Calculated properties

Crystal; Space group; Theory; Remark; Enthalpy of mixing ΔH_mix from the I4̄ end members CuInSiSe₄ and CuInGeSe₄ [meV per atom]
Cu₂GeIn₂Se₈Si; C2, monoclinic; LDA; doubtful: it includes the strain energy of another functional's geometry; 1.545